Simulation summary

## amorphous oxide with a metal composition of In:Ga:Zn = 1:1:4, O atom (bonded to 1 In and 2 Zn; to 2 In and 2 Zn without the defect; 2.49 Å from the defect) at an O vacancy holding one H (charge -1; as H on metal; the missing O was bonded to 1 Ga and 2 Zn; nearest metals Ga at 1.9 Å, Zn at 2.0 Å, Zn at 2.5 Å, Zn at 3.5 Å and Zn at 3.6 Å)
HSE06 on r2SCAN geometries results
remark: such values missed their lab check; a learned potential made the glass; metals trap two of the electrons, and in HSE06 such forms are almost never as stable as charge +1; includes a lasting rearrangement of the glass
quadrupole coupling C_Q of ¹⁷O: 4.70 MHz